DFT results

| crystal | system | functional | remark | intensity-weighted average harmonic wavenumber [cm⁻¹] | harmonic freq. (deuterated, H → D) [cm⁻¹] |
|---|---|---|---|---|---|
| OH-terminated α-cristobalite SiO$_2$(101) with 4.9 single Si-OH groups per nm² | band of the Si-O stretch of OH bonded to Si (mixed with the bend of OH bonded to Si; motion of the slab's own bonds; the higher in wavenumber of 2 such; 2 modes per cell) at the reacting site after the step O-H* + SiMe3(OMe) → O-SiMe2(OMe)* + CH4, cell covering 1.6 square nanometres | r2SCAN+rVV10 | such values missed their lab check in r2SCAN+rVV10; the product may have lower forms | 981 | 949 |